First-principles data

the gas-phase ion-pair formation e⁻ + Co(NMe2) → Co⁺ + NMe2⁻ + e⁻ was studied in r2SCAN-D4//ωB97X-D3(BJ) (remark: not checked against measurements; a ground state's spin is unsure), where its thermochemical threshold energy at 0 K equals 9.86 eV. the gas-phase ion-pair formation e⁻ + Ag(dmae) → Ag⁻ + dmae⁺ (rearranged) + e⁻ (dmae: 2-dimethylaminoethoxo) was studied in r2SCAN-D4//ωB97X-D3(BJ) (remark: not checked against measurements), where its thermochemical threshold energy at 0 K equals 5.91 eV. the gas-phase ion-pair formation e⁻ + Ni(EtCp)H → Ni(EtCp)⁺ + H⁻ + e⁻ was studied in B2GP-PLYP-D3(BJ)//ωB97X-D3(BJ) (remark: not checked against measurements; a ground state's spin is unsure), where its thermochemical threshold energy at 0 K equals 8.93 eV. Within r2SCAN-D4//ωB97X-D3(BJ), electron-impact ion-pair formation from gas-phase W(CO)5(OH2) producing W(CO)5⁻ and H2O⁺ (remark: not checked against measurements) is found to have a thermochemical threshold energy at 0 K of 10.93 eV.